First-principles data

Ti3AlN [Pm-3m]
functional: BLYP
formation energy: -0.92 eV/atom